{"formula": "CsRbO", "sg": "F-43m", "case": "-1.5% biaxial strain in the (001) plane, other dimensions held", "xc": "DFT-PBEsol", "conduction-band effective mass [m_0]": 0.33}